- hexagonal NbN(10-10) on ZnSe(110): r2SCAN+rVV10 with HSE06 band edges (remark: this method failed a lab check: a barrier's change between two metals on one substrate) electron barrier 1.92 eV, hole barrier 0.426 eV
- V3B2(100) on SiC2N4(100): r2SCAN+rVV10 with HSE06 band edges (remark: this method failed a lab check: a barrier's change between two metals on one substrate) electron barrier 3.10 eV, hole barrier 2.46 eV
- Y/AlAs(110): r2SCAN with HSE06 band edges (remark: this method failed a lab check: a barrier's change between two contacts on one III–V crystal; this method failed a lab check: a barrier's change between two nitrides or other such compounds on Si or Ge) electron barrier 0.456 eV, hole barrier 1.54 eV
- Al(110) on CaI2(0001): r2SCAN+rVV10 with HSE06 band edges (remark: this method failed a lab check: a barrier's change between two metals on one substrate) electron barrier 1.29 eV, hole barrier 2.99 eV
- WC(10-10) on Li3Sb(100): r2SCAN+rVV10 with HSE06 band edges (remark: this method failed a lab check: a barrier's change between two metals on one substrate) electron barrier 0.424 eV, hole barrier 0.605 eV
- Fm-3m Cu(111) on P63/mmc Li3P(0001): r2SCAN+rVV10 with HSE06 band edges (remark: this method failed a lab check: a barrier's change between two metals on one substrate) electron barrier 0.105 eV, hole barrier 1.18 eV
- V/CdSe(000-1): r2SCAN with HSE06 band edges (remark: this method failed a lab check: a barrier's change between two contacts on one III–V crystal; this method failed a lab check: a barrier's change between two nitrides or other such compounds on Si or Ge) electron barrier 0.159 eV, hole barrier 1.26 eV
- TaN(100)/single-layer MoTe2 junction: r2SCAN+rVV10 with HSE06 band edges (remark: this method failed a lab check: a barrier's change between two contacts, against spectra) electron barrier 0.463 eV, hole barrier 0.913 eV
- HoRh(100) on hexagonal GaN(11-20): r2SCAN+rVV10 with HSE06 band edges (remark: this method failed a lab check: a barrier's change between two metals on one substrate; 4f levels left out) electron barrier 1.21 eV, hole barrier 1.99 eV
- Fm-3m Al(111) on Cm B4C(010): r2SCAN+rVV10 with HSE06 band edges (remark: this method failed a lab check: a barrier's change between two metals on one substrate) electron barrier 1.87 eV, hole barrier 1.92 eV
- I4/mmm Gd2BiO2(001) on Fm-3m LiF(100): r2SCAN+rVV10 with HSE06 band edges (remark: this method failed a lab check: a barrier's change between two metals on one substrate; 4f levels left out) electron barrier 7.66 eV, hole barrier 4.19 eV
- LaSi/Si(001): r2SCAN with HSE06 band edges electron barrier 0.222 eV, hole barrier 0.897 eV